Within DFT-HSE06, an O vacancy near the interface of Hf₀.₅Zr₀.₅O₂/SiO₂ on the (001) surface of Si (0.6 Å into the amorphous SiO2 from interface 2, the first interface of SiO2 with Hf0.5Zr0.5O2, at a site bonded to 2 Si) (remark: one site in one model; one charge is only metastable; the carrier is trapped on other atoms nearby; not converged with the cell's size; this method missed its lab check) is found to have a transition level above valence band of Si (+1/0) of -1.76 eV, a transition level below conduction band of Si (+1/0) of 2.89 eV, a transition level above valence band of amorphous SiO2 (+1/0) of 1.75 eV, a transition level below conduction band of amorphous SiO2 (+1/0) of 5.72 eV, a transition level above valence band of amorphous Hf0.5Zr0.5O2 (+1/0) of 1.34 eV and a transition level below conduction band of amorphous Hf0.5Zr0.5O2 (+1/0) of 3.97 eV.